First-principles data

[r2SCAN+DMFT at 600 K with a fixed double counting] cobalt germanide Co5Ge (space group P21/m), double counting: fixed, bands: r2scan, kelvin: 600: share of the density of states projected onto magnetic ions at the poorer gap edge in dynamical mean-field theory (0 if there is no gap or a wide band sets it) = 0.00 %
[r2SCAN+DMFT at 600 K with a fixed double counting] Co4RhPt3 intermetallic (space group R-3m): share of the density of states projected onto magnetic ions at the poorer gap edge in dynamical mean-field theory (0 if there is no gap or a wide band sets it) = 0.00 %